Simulation summary

According to rev-vdW-DF2, the reaction MoI2* → MoI* + I* on Si-terminated hexagonal MoSi2(10-11) (remark: the surface itself rearranges) has a Mo–I distance in the transition state, breaking bond of 3.02 Å, a transition-state imaginary-mode wavenumber with immobile slab atoms, sign dropped of 16 1/cm, a net Bader charge of the adsorbate at the transition state of -0.23 e and a zero-point energy contribution to the forward activation barrier of -0.01 eV.
According to rev-vdW-DF2, MoNI₃* → MoNI₂* + I* on the Mo/N-terminated β-Mo₂N(001) surface (remark: the program warned about an electronic state) has a Mo–I distance in the transition state, breaking bond of 3.31 Å, a transition-state imaginary-mode wavenumber with immobile slab atoms, sign dropped of 45 1/cm, a net Bader charge of the adsorbate at the transition state of -1.52 e and a zero-point energy contribution to the forward activation barrier of -0.01 eV.